Q: What does r2SCAN+D3(BJ) give for HfTiV2Se2Te6 (P1) (on the lattice of HfTiZr2Se2Te6)?
A: The density of states within about 0.4 eV of the Fermi level is 0.504 states/eV per atom, the spin polarisation near the Fermi level is 55.71 % and the largest spin moment on one atom is 1.732 μB.

Q: What does HSEsol give for orthorhombic GaCo6Cu5 (Cmmm, No. 65) (remark: doubtful: it relaxed to a cell whose proportions differ from the given one's by over 8%)?
A: The density of states within about 0.4 eV of the Fermi level is 0.262 states/eV per atom, the spin polarisation near the Fermi level is -19.05 % and the largest spin moment on one atom is 2.156 μB.

Task: estimate the GGA-PBEsol result for monoclinic AuAgMo16 (C2/m, No. 12).
Answer: density of states within about 0.4 eV of the Fermi level 0.861 states/eV per atom

Task: estimate the v2-sregTM result for tetragonal Sn2AuPt9 (P4/mmm, No. 123) (under biaxial strain of +1% in the (001) plane).
Answer: density of states within about 0.4 eV of the Fermi level 0.798 states/eV per atom

Q: What does rVV10 give for tetragonal MoMnNb2Ta8 (I4/mmm, No. 139)?
A: The density of states within about 0.4 eV of the Fermi level is 1.056 states/eV per atom.

Task: estimate the GGA-PBEsol result for orthorhombic PbAg2SSe2 (Cmc21, No. 36).
Answer: density of states within about 0.4 eV of the Fermi level 0.479 states/eV per atom

Task: estimate the HSE06 result for monoclinic MoZrTi2S8 (P2/m, No. 10) (using the Ti2ZrMoSe8 cell parameters).
Answer: density of states within about 0.4 eV of the Fermi level 0.089 states/eV per atom, spin polarisation near the Fermi level 79.68 % and largest spin moment on one atom 1.580 μB

Task: estimate the r²SCAN result for Mn3Pd7 (C2/m) (spins alternating (010) planes).
Answer: density of states within about 0.4 eV of the Fermi level 0.599 states/eV per atom and largest spin moment on one atom 4.119 μB

Task: estimate the r²SCAN result for rhombohedral ordered V3Te0.5Se0.5 (R-3, No. 148).
Answer: density of states within about 0.4 eV of the Fermi level 0.601 states/eV per atom

Q: What does GGA-PBEsol give for Mg2Ge3ZnS6 (P2/m) (on the lattice of Mg2Cd3ZnS6)?
A: The density of states within about 0.4 eV of the Fermi level is 0.054 states/eV per atom.

Task: estimate the GGA-PBEsol result for orthorhombic CdAl5 (Pmma, No. 51) (using the Al5Zn cell parameters).
Answer: density of states within about 0.4 eV of the Fermi level 0.360 states/eV per atom

Task: estimate the LDA result for orthorhombic MoVTi2S8 (Pmm2, No. 25).
Answer: density of states within about 0.4 eV of the Fermi level 0.448 states/eV per atom